Te_Sb in orthorhombic CsSbF4 (Pbam) (4g (0.03, 0.37, 0)) was studied in r2SCAN with HSE06 band edges (remark: further charges may be stable), where its transition level above valence band (+1/-1) equals 3.17 eV and its transition level below conduction band (+1/-1) equals 2.67 eV. The (101) face of tetragonal Pt4Zn3Al (I4/mmm) (terminated by half a plane of Zn, with Pt, Zn, Pt and Al beneath) was studied in r2SCAN, where its tensile surface stress averaged over directions equals 2.7 N/m. Within r2SCAN, the (010) face of triclinic Ba2Cu2FeF12 (P-1) (F-terminated, with F and BaCuF beneath) is found to have a surface energy of 0.6 J/m². Within HSE06, Y_Hf-Zr_Hf in m-HfO2 (remark: the host may rearrange around Y_Hf(+1)) is found to have a binding energy (positive if they attract) (Fermi level at the host's own trapped hole's level) of -0.02 eV. The (110) face of cubic Ru2CrGe (Fm-3m) (Ru2CrGe-terminated, with Ru2CrGe beneath) was studied in r2SCAN, where its work function equals 4.5 eV. Sn on As's site in In3AsSe6 (P-1) was studied in HSE06 (remark: further charges may be stable), where its transition level above valence band (+1/-1) equals 0.86 eV and its transition level below conduction band (+1/-1) equals 0.56 eV. Within HSE06, the (110) surface of WO(SO4)2 (P21/c) (ending in 2 O (out of 3 O) over O, O (out of 3 O) and OS, from the bulk band edges) is found to have an ionization potential of 10.3 eV. Within r2SCAN with HSE06 band edges, Cd on Cs's site in CsCdP3O9 (Pnma) is found to have an emission width at 300 K (hole capture at charge 0) of 0.80 eV.